Calculations on the gas-phase dissociative electron attachment e⁻ + ZnMe(nPr) → Zn(nPr) + CH3⁻ with r²SCAN-D4//ωB97X-D3(BJ) (remark: not checked against measurements) yield a thermochemical threshold energy at 0 K of 2.99 eV.
Calculations on the gas-phase reaction SeCl(OSiMe3) → SeCl + OSiMe3 with a collision-limit estimate on ωB97M-V//PBE0-D3(BJ) (remark: not checked against measurements) yield a log10 of an upper bound on the high-pressure rate constant in s⁻¹ (200 °C) of -11.9, a log10 of an upper bound on the high-pressure rate constant in s⁻¹ (300 °C) of -6.6 and a log10 of an upper bound on the high-pressure rate constant in s⁻¹ (400 °C) of -2.9.
Calculations on a free-standing (11-20) film of 10 cation layers cut from wurtzite (P63mc) ZnO (with 4 H2O taken up on each face per 29 Å² cell) with LDA on r²SCAN+rVV10 geometries (remark: not checked against measurements; some molecules are loosely bound and turn easily; sensitive to the arrangement of H) yield a magnitude of the difference between its faces' vacuum levels of 0.00 eV.
Calculations on a freestanding 0.63-nm-thick (110)-oriented thin film of RuAl (Pm-3m) (3 atomic layers thick, top surface covered by an ordered chlorine overlayer at 7.9 atoms nm⁻², T = 300 K, current ∥ [001]) with r2SCAN meta-GGA (remark: not checked against measurements; magnetic here, unlike the bulk, perhaps spuriously; functionals differ widely on its moments; the adsorbed atoms are so close that they probably repel and overlap) yield a ballistic conductance per width (Fermi level shifted by -0.2 eV) of 9.24 G₀/nm, a ballistic conductance per width (Fermi level shifted by -0.1 eV) of 8.03 G₀/nm, a ballistic conductance per width (Fermi level shifted by +0.1 eV) of 5.77 G₀/nm and a ballistic conductance per width (Fermi level shifted by +0.2 eV) of 5.07 G₀/nm.
Calculations on As replacing Si (As_Si) in hexagonal MoSi2 with HSE06 hybrid DFT (remark: a further charge may be stable; this method missed its lab check) yield a highest stable charge of 1 e and a lowest stable charge of 0.00 e.
Calculations on the gas-phase ion-pair formation e⁻ + GeMe3Et → GeMe2Et⁺ + CH3⁻ + e⁻ with PBE0-D3(BJ)//ωB97X-D3(BJ) (remark: not checked against measurements) yield a thermochemical threshold energy at 0 K of 9.59 eV.
With transition-state theory on r²SCAN+rVV10, we obtain for the reaction SiH2Cl2(g) + H* → SiHCl2* + H2(g) (exchange with a surface group; the two bonds swap partners) at a surface Ge atom on H-covered Ge(110) (1.36 nm² cell) (remark: not checked against measurements) a log10 of the rate of crossing the barrier in s⁻¹ (from the gas at 1 Torr, per free site, 300 °C) of -15.2, a log10 of the rate of crossing the barrier in s⁻¹ (from the gas at 1 Torr, per free site, 400 °C) of -12.7, a log10 of the rate of crossing the barrier in s⁻¹ (from the gas at 1 Torr, per free site, 500 °C) of -10.8, a log10 of the rate constant of crossing the barrier in s⁻¹ (from the adsorbed state, 300 °C) of -6.1, a log10 of the rate constant of crossing the barrier in s⁻¹ (from the adsorbed state, 400 °C) of -3.4 and a log10 of the rate constant of crossing the barrier in s⁻¹ (from the adsorbed state, 500 °C) of -1.4.
Calculations on a surface Ti atom (bonded to 3 O and 3 N; 1.1 Å below the surface's top heavy atom; one of 12 alike) of O-terminated TiN(111) (1 ML of O on the sites of the next N layer, with H on one third of the O atoms) with r²SCAN ΔSCF on r²SCAN+rVV10 geometries (remark: its lab check passed, but had no case like this; an idealized termination; its calibration, in a metal, may not carry over) yield a core-level Ti 2p3/2 binding energy (from the Fermi level, calibrated to one measured line) of 455.04 eV.